hafnon (HfSiO4), Al_Si, charge 0, spin 1/2, about Cs symmetry, nucleus: Al with 4 O at 1.70 to 1.82 Å, part of the defect, 1.82 Å from the atom with the most spin | PBEsol on HSE06 geometries (remark: a lower, rearranged state exists; the sign means little, as η is near 1) | aluminum-27 nuclear quadrupole coupling eQV_zz/h: 11.3 MHz
dissociative electron attachment to gas-phase CH2CN producing CN⁻ and CH2, parent molecule: cyanomethyl radical | r2SCAN-D4//ωB97X-D3(BJ) (remark: not checked against measurements) | reaction threshold energy from thermochemistry at 0 K: 2.13 eV
wet chemical oxidation of the Si-Si bond in silicon (cluster model SiF3-SiH3) by aqueous HO2⁻, 3 additional explicit water molecules, 1 M etchant, stepwise oxidation | LC-ωPBE-D3(BJ)/SMD//B3LYP-D4 (remark: this method missed its lab check) | Gibbs free energy barrier at 25 °C (largest rise from the reactants or any preceding minimum): 70.8 kJ mol⁻¹ | log₁₀(k_TST/s⁻¹) per bond (25 °C, [etchant] = 1 M): 0.4
low-density amorphous InGaZnO4 (5.53 g/cm³), Zn atom (bonded to 4 O; 2.48 Å from the defect) at an O vacancy (charge +2; the missing O was bonded to 1 Ga and 2 Zn; nearest metals Zn at 2.2 Å, Ga at 2.3 Å, Zn at 2.5 Å, Zn at 3.1 Å and Ga at 3.7 Å) | r2SCAN meta-GGA (remark: such values missed their lab check; a learned potential made the glass) | nuclear quadrupole coupling constant C_Q of ⁶⁷Zn: -23.8 MHz | EFG asymmetry parameter η: 0.56